Simulation summary

When Ta_Al–V_Al defect complex in Al3Ta (tantalum trialuminide) (space group I4/mmm) (tetragonal D0_22-ordered, space group I4/mmm (No. 139)) is calculated with RPBE + transition-state theory with r2SCAN vibrations (remark: the same calculation in r2SCAN missed its lab check on diffusion in compounds), the log10 of the defect diffusivity in the basal plane in cm²/s at 300 °C is -14.4. We ran transition-state theory on rev-vdW-DF2//r2SCAN+rVV10 on the reaction [C4H8O]H* + Ru(EtCp)2 → [C4H8O]Ru(EtCp)* + EtCpH (Ru(EtCp)2 = bis(ethylcyclopentadienyl)ruthenium) at a full inhibitor layer of butanal (bound by butanal + H* → C4H9O*; 3.0 per nm²) on hydroxylated m-ZrO2(-111) with 4.5 bridging OH/nm² (1.33 nm² slab cell, gas phase at 10 Pa) (remark: not checked against measurements; from a constrained structure, not a true saddle; with estimated vibrations) and found that its k_B T² d ln k/dT for the reaction from the adsorbed state at 250 °C is 1.92 eV, its log10 of the rate constant from the adsorbed state in s⁻¹ at 250 °C is -6.0, its log10(k_rev/s⁻¹) at 250 °C is 10.2 and its log10 of the reaction probability at 250 °C is -20.1. When an In atom (bonded to 6 O; to 5 O without the defect; 3.38 Å from the defect) at an O vacancy holding one H (charge +1; as H on metal; the missing O was bonded to 3 In and 1 Ga; nearest metals Ga at 1.7 Å, In at 2.2 Å, In at 2.5 Å, Ga at 3.3 Å and In at 3.4 Å) in non-crystalline In-Ga oxide of metal composition In:Ga = 3:1 is calculated with LAK on r2SCAN geometries (remark: such values missed their lab check, which had only other elements; a learned potential made the glass), the ¹¹⁵In C_Q is -242 MHz. We ran r2SCAN+rVV10 on the reaction Si-H + H2O → Si-OH + H2 of one molecule with one Si-H bond in amorphous hydrogenated silicon carbonitride (a-SiCN:H) containing 39 at.% hydrogen (Si36N22C28H54 model) (scission of one typical 1.5 Å bond, first shell of attacked Si: 1 H + 1 N + 2 C, of departing H: 1 Si) (remark: not checked against measurements; the glass is a bond-switching model) and found that its insertion energy of the intact molecule from the gas phase to a site beside the bond in the empty glass is -0.47 eV. When the gas-phase dissociative electron attachment e⁻ + MoO2(NEt2) → MoO2 + NEt2⁻ is calculated with B2GP-PLYP-D3(BJ)//ωB97X-D3(BJ) (remark: not checked against measurements), the thermodynamic threshold energy at 0 K is 3.37 eV. We ran ωB97X-D3(BJ) on gaseous GaMe(SiMe3)⁺ (singlet, cation of: methyl(trimethylsilyl)gallium) and found that its zero-point energy is 4.029 eV. We ran r2SCAN-D4//ωB97X-D3(BJ) on the gas-phase dissociative ionization e⁻ + GaBr3(py) → GaBr2(py)⁺ + Br + 2 e⁻ (py: pyridine) (remark: not checked against measurements) and found that its thermodynamic threshold energy at 0 K is 9.85 eV. When CN adsorbed on Rh(111) precovered with 4.0 C per nm² (1.01 nm² cell) is calculated with RPBE//rev-vdW-DF2 (remark: the same calculation in rev-vdW-DF2 missed its lab check on clean surfaces; the layer rearranges into a higher form than its reference, and a lower one may exist), the E_form (ref. CH4(g), NH3(g), H2(g)) is 3.23 eV and the coverage-induced change in adsorption energy from the clean surface (positive if weaker) is 0.40 eV.